{"compound": "orthorhombic ordered Al0.5Ga1.5CO", "space_group": "Fmm2", "method": "SCAN+rVV10", "mean electron mass [m_e]": 0.23}
{"compound": "H-phase Ti2AlN", "system": "+1% biaxial strain in the (0001) plane, other dimensions held", "method": "optB86b-vdW", "density of states within about 0.2 eV of the Fermi level [states/eV per atom]": 0.483, "energy relative to the unstrained cell [meV/atom]": 2.908, "mean in-plane stress, positive in tension [GPa]": 3.722}
{"compound": "wurtzite AlP", "space_group": "P63mc", "method": "AM05", "remark": "doubtful: it includes the strain energy of another functional's geometry", "energy relative to the zinc blende structure [meV/atom]": 2.23}
{"compound": "NbVO5", "space_group": "Pmn21", "system": "+2.4% biaxial strain in the (001) plane", "method": "vdW-DF3-opt1", "theoretical smallest direct gap [eV]": 2.012}
{"compound": "trigonal NbSnSSe3", "space_group": "P3m1", "method": "optB86b-vdW", "density of states within about 0.2 eV of the Fermi level [states/eV per atom]": 0.438}
{"compound": "trigonal Ir2Ni intermetallic", "space_group": "P-3m1", "method": "r²SCAN", "volume [Å³/atom]": 13}
{"compound": "Ag2ZrTeO6", "space_group": "R3", "method": "PBEsol", "remark": "doubtful", "hole mass (harmonic mean over directions) [m_e]": 2.558}
{"compound": "cubic Mg2CuSn intermetallic", "space_group": "F-43m", "method": "PBEsol", "lowest optical phonon at the zone centre (negative if imaginary) [cm⁻¹]": 51.01}
{"compound": "CrO2", "space_group": "Fm-3m", "system": "on the lattice of WO2", "method": "HSE06", "lowest optical phonon at the zone centre (negative if imaginary) [cm⁻¹]": 218.7}
{"compound": "rhombohedral Mg2Pd3As (magnesium palladium arsenide)", "space_group": "R-3m", "method": "SevenNet-0 (machine-learned potential)", "remark": "without LO-TO splitting", "top optical phonon [cm-1]": 257}
{"compound": "AlBP2", "space_group": "P3m1", "method": "HSE06", "theoretical smallest direct gap [eV]": 2.150}
{"compound": "rhombohedral SnGe2C", "space_group": "R3m", "system": "+1% biaxial strain in the (0001) plane", "method": "v2-sregTM", "density of states within about 0.2 eV of the Fermi level [states/eV per atom]": 0.054}
{"compound": "Y4Ir3Pd", "space_group": "P4/mmm", "method": "PET-OMat-S (machine-learned potential)", "volume [Å³/atom]": 21}
{"compound": "cubic RuPtZnAl intermetallic", "space_group": "F-43m", "method": "HSE06", "energy of formation [eV/atom]": -0.8}
{"compound": "tetragonal Ti4ZrC4 (titanium zirconium carbide)", "space_group": "I4/m", "method": "MACE-MPA-0 (machine-learned potential)", "remark": "without LO-TO splitting", "top optical phonon [cm-1]": 640}
{"compound": "rhombohedral BeHgZn2S4 (beryllium mercury zinc sulfide)", "space_group": "R3m", "method": "PET-OMAD-S+D3(BJ) (machine-learned potential)", "energy of formation [eV/atom]": -0.7}
{"compound": "rhombohedral ordered Sn0.4Ge0.2Si0.4", "space_group": "R-3m", "method": "PBEsol", "lowest optical phonon at the zone centre (negative if imaginary) [cm⁻¹]": 29.35}
{"compound": "trigonal MgZn5Se6 (magnesium zinc selenide)", "space_group": "P3m1", "method": "r²SCAN", "theoretical band gap [eV]": 2.0}
{"compound": "Pt3MoSe2Te6", "space_group": "P3m1", "method": "r2SCAN+rVV10", "volume [Å³/atom]": 25}
{"compound": "tetragonal V2AuCu intermetallic", "space_group": "P4mm", "method": "r²SCAN", "theoretical band gap [eV]": 0.0}
{"compound": "orthorhombic Hf2N2S", "space_group": "Immm", "method": "PBEsol", "shear modulus (Hill average) [GPa]": 69.74, "Young's modulus (Hill average) [GPa]": 180.5, "Poisson's ratio (Hill average)": 0.294, "longitudinal speed of sound in a polycrystal [km/s]": 5.285, "transverse speed of sound in a polycrystal [km/s]": 2.855}
{"compound": "tetragonal Ru3Ni2Al5 intermetallic", "space_group": "P4/mmm", "method": "PBEsol", "density of states within about 0.2 eV of the Fermi level [states/eV per atom]": 0.566, "shear modulus (Hill average) [GPa]": 102.5, "Young's modulus (Hill average) [GPa]": 262.0, "elastic constant C11 [GPa]": 287.2, "elastic constant C12 [GPa]": 157.9, "elastic constant C13 [GPa]": 138.5}
{"compound": "Te4Sb3AsSe2", "space_group": "Cm", "method": "HSE06+D3(BJ)", "volume [Å³/atom]": 28}
{"compound": "MgHf2Ti", "space_group": "P4/mmm", "method": "HSE06", "elastic constant C13 [GPa]": 38.67, "elastic constant C33 [GPa]": 149.2, "elastic constant C44 [GPa]": 57.27, "Poisson's ratio (Hill average)": 0.232, "longitudinal speed of sound in a polycrystal [km/s]": 4.248, "transverse speed of sound in a polycrystal [km/s]": 2.511}
{"compound": "Be2Zn2Se3S", "space_group": "Cm", "method": "r2SCAN+D3(BJ)", "energy of formation [eV/atom]": -0.9}
{"compound": "tetragonal BaZnAg2Ga intermetallic", "space_group": "I4mm", "method": "PBEsol", "elastic constant C33 [GPa]": 76.26, "elastic constant C44 [GPa]": 15.84, "highest zone-centre vibration of the computed cell [cm⁻¹]": 167.9, "energy of mixing from BaZn3Ga and BaAg3Ga in the I4mm structure [meV/atom]": -10.79, "Poisson's ratio (Hill average)": 0.381, "longitudinal speed of sound in a polycrystal [km/s]": 3.232}
{"compound": "rhombohedral Ag3LuBr6 (silver lutetium bromide)", "space_group": "R3", "method": "HISS+SOC", "theoretical band gap [eV]": 3.9}
{"compound": "RuRh2Ag", "space_group": "P3m1", "method": "LDA", "density of states within about 0.2 eV of the Fermi level [states/eV per atom]": 1.378, "mean Fermi velocity [10⁵ m/s]": 2.934}
{"compound": "triclinic ordered InAl0.75Ga0.25O3", "space_group": "P-1", "method": "r2SCAN+rVV10", "remark": "doubtful", "hole mass (harmonic mean over directions) [m_e]": 2.736}
{"compound": "CdSn3Se4", "space_group": "P4/mmm", "method": "PBEsol", "remark": "without LO-TO splitting", "top optical phonon [cm-1]": 147}
{"compound": "hexagonal HfTa5N6 (hafnium tantalum nitride)", "space_group": "P-6m2", "system": "on the lattice of HfZr5N6", "method": "HSE06", "density of states within about 0.4 eV of the Fermi level [states/eV per atom]": 0.209}
{"compound": "rhombohedral ScInSSe", "space_group": "R3m", "method": "optB88-vdW", "volume [Å³/atom]": 25}